Crystal, Space group, Method, Remark, Energy of mixing from MgH2 and CaH2 in the P42/mnm structure [meV/atom]
CaMgH₄, "I4₁md, tetragonal", PBE, doubtful: it includes the strain energy of another functional's geometry, 17.86